Computed values

r2SCAN run on Mg2MoCr3C2(0001) surface [P63/mmc] finished: surface energy = 1.43 J/m²
r²SCAN+rVV10 run on MoGeBi [C2/m] finished: net magnetic moment = 0.00 μB per atom
r²SCAN+U+rVV10 run on cubic nitrogen tetroxide [Im-3] finished: calculated band gap = 3.13 eV
r²SCAN+U run on SrCoO2F [Pna21] finished: largest atomic moment = 2.84 μB, magnetisation = 0.00 T
r2SCAN run on In2WN4 [P21/c] finished: volume = 17.1 Å³ per atom
r2SCAN run on Ga2ReN3 [P63/mmc] finished: net magnetic moment = 0.00 μB per atom
r2SCAN run on BaAl2ZrO6 [P-1] finished: net magnetic moment = 0.00 μB per atom
PBEsol run on SrCaFe2As3P [Pm] finished: net magnetic moment = 0.00 μB per atom
r2SCAN run on BaMnSbSe4 [C2] finished: density = 4.79 g/cm³, energy above competing phases = 62 meV/atom, cohesive energy = 3.60 eV/atom
r²SCAN+U run on Cu2MnTiO6 [Ibca] finished: density = 5.33 g/cm³, energy above competing phases = 53 meV/atom
r2SCAN run on rubidium auride(10-11) surface [P63/mmc] finished: surface energy = 0.04 J/m²
r²SCAN+rVV10 run on Cd2Al4SnGeAs8 [P-42m] finished: volume = 24.4 Å³ per atom